Simulation summary

complex of one oxygen vacancy and 2 fluorine atoms near the m-HfO2(001)/a-SiO2 interface, distance to interface 1 = 0.7 Å, in m-HfO2 / r²SCAN (remark: one site in one model; includes a wider rearrangement of the stack; not checked against measurements) / energy required to remove 2 F as free atoms, with the charge staying at +2 6.54 eV / binding energy (positive if bound) relative to 2 free F atoms (Fermi level at the VBM of monoclinic HfO2) 6.54 eV
an O vacancy with added 2 F near the interface of amorphous La2O3 on amorphous HfO2, 0.5 Å into the amorphous HfO2 from interface 1 / HISS (remark: one site in one model; a lower structure may be missing; includes a wider rearrangement of the stack; not checked against measurements) / binding energy of 2 F relative to free atoms (positive = bound), with the Fermi level at midgap of amorphous La2O3 10.58 eV